compound  space group  case  theory  remark  result
hydroxylated α-cristobalite SiO₂(101) (single silanols, 4.9 OH/nm²)  -  reaction O-W(NtBu)2(NMe2)* + NH3 → O-W(NtBu)(NH2)(NHtBu)(NMe2)* (addition across a double bond; following O-H* + W(NtBu)2(NMe2)2 → O-W(NtBu)2(NMe2)* + HNMe2; the grafted W is bonded to one O of the surface), slab area 1.63 nm² per cell  RPBE//r²SCAN+rVV10  not checked against measurements  ETS relative to the separated reactants 1.48 eV; ΔE‡_rev 0.56 eV; overall reaction barrier, taken as the largest uphill energy difference from any earlier to any later state 1.48 eV
Ru(0001) (clean)  -  gain peak (mostly the antisymmetric C-H stretch of CH3 bonded to C; the lower in wavenumber of 2 such) in the infrared difference spectrum (after less before, reacting groups only, field normal to the surface, 20 cm-1 line width) of the step ZnEt2 → ZnEt* + Et*, supercell cross-section 1.0 nm²  r²SCAN+rVV10  such values missed their lab check in r2SCAN+rVV10; the product may have lower forms  harmonic vibrational frequency 3041 cm-1
nickel  Fm3̄m  substrate-free layer, 1.8 nm thick, parallel to the (111) plane, 9-layer slab at 300 K, current in the [101̄] direction, from site projections within atomic spheres  DFT-PBEsol  -  ballistic conductance projected onto layer 1 from the top, normalized to the total 11.6 %; ballistic conductance projected onto layer 2 from the top, normalized to the total 10.8 %; ballistic conductance projected onto layer 3 from the top, normalized to the total 10.5 %; ballistic conductance projected onto layer 4 from the top, normalized to the total 11.2 %; ballistic conductance projected onto layer 5 from the top, normalized to the total 11.7 %
hydroxyl-covered monoclinic HfO₂(001) with a bridging OH density of 7.6 × 10¹⁴ cm⁻²  -  F atom (in C4HF6; bonded to C; F-C 1.36 Å; one of 3 alike) of reacted hexafluorobutadiene (turned into C4HF6 (with H from the slab, on Hf and O)), adsorbate coverage of 0.95 per nm²  r²SCAN+rVV10  other products may be lower  perpendicular height above the outermost heavy atom of the adsorbate-free substrate 1.9 Å
RuO4 adsorbed on Si(111), with one Cl on each top Si atom  -  coverage 0.87 per nm², intact  r²SCAN+rVV10  at best metastable, as a reacted form is lower in r2SCAN+rVV10  net Bader charge of the adsorbate -0.02 e; shift in the local vacuum level above the surface upon adsorption 0.05 eV
wurtzite AlN  P63mc  Ni on Al's site, charge -1, 2 unpaired electrons, no free-carrier scattering, 1e20 defects/cm³  r²SCAN + T-matrix and Boltzmann transport  this method missed its lab check on dopants that give free carriers; the defect's scattering is probably a little low; leaves out scattering by the defect's spin or reorientation  mode-averaged phonon-defect scattering rate at 2 THz with only the interatomic force constants (IFCs) perturbed 1.8 ns⁻¹; mode-averaged phonon-defect scattering rate at 3 THz with only the interatomic force constants (IFCs) perturbed 14 ns⁻¹; mode-averaged phonon-defect scattering rate at 4 THz with only the interatomic force constants (IFCs) perturbed 86 ns⁻¹; mode-averaged phonon-defect scattering rate at 6 THz with only the interatomic force constants (IFCs) perturbed 100 ns⁻¹; mode-averaged phonon-defect scattering rate at 8 THz with only the interatomic force constants (IFCs) perturbed 89 ns⁻¹; mode-averaged phonon-defect scattering rate at 12 THz with only the interatomic force constants (IFCs) perturbed 70 ns⁻¹
ZrSiO4  I41/amd  interstitial Mo  DFT (r2SCAN)  the spin is unsure; a lower state may be missing  number of unpaired spins in charge state -2 0.0; Mo local moment for q = +5 (PAW sphere) 0.80 Bohr magnetons; Mo local moment for q = +3 (PAW sphere) 2.30 Bohr magnetons; Mo local moment for q = +2 (PAW sphere) 1.67 Bohr magnetons; Mo local moment for q = +1 (PAW sphere) 0.92 Bohr magnetons
amorphous Ga₂O₃  -  O atom (bonded to 3 Ga; 2.90 Å from the defect) at interstitial H (charge -1; as a hydroxyl; nearest metals Ga at 2.5 Å, Ga at 2.6 Å, Ga at 3.1 Å, Ga at 3.1 Å and Ga at 3.2 Å)  HSE06 on r²SCAN geometries  such values missed their lab check; a learned potential made the glass; metals trap two of the electrons; includes a lasting rearrangement of the glass  ¹⁷O quadrupole coupling C_Q (eQV_zz/h) 3.96 MHz
beta-trisilicon tetranitride  -  Bi_Si, charge -2, spin 1/2, about Cs symmetry, nucleus: Si with 4 N at 1.71 to 1.74 Å, 5.66 Å from the atom with the most spin, mean of 2 alike  PBEsol on HSE06 geometries  -  Voronoi spin population of the atom 0.001 electrons
the reaction Al(CH3)2Cl* → Al(CH3)2* + Cl* on Al-terminated Ni2Al3(10-11)  -  -  optB88-vdW//rev-vdW-DF2  this method puts whole depositions too far uphill  reaction energy relative to isolated adsorbed species, without coadsorbate interactions -0.02 eV
a single Hf adatom on Rh(111)  -  -  transition-state theory on RPBE with PBEsol's prefactor  the same calculation in r2SCAN+rVV10 missed its lab check on barriers  single-path hopping rate in the most favourable direction at 25 °C 1.8e+07 s⁻¹; single-path hopping rate in the most favourable direction at 100 °C 1.8e+08 s⁻¹; single-path hopping rate in the most favourable direction at 250 °C 2.5e+09 s⁻¹; single-path hopping rate in the most favourable direction at 400 °C 1.1e+10 s⁻¹
α-Al2O3  R-3c  C on O's site next to interstitial Cu, charge 0, spin 1/2, about C1 symmetry, nucleus: O with 4 Al at 1.88 to 2.12 Å and 1 Cu at 2.06 Å, 2.06 Å from the atom with the most spin  hybrid DFT (HSE06)  -  site-projected net spin of p character (PAW sphere) 0.037 electrons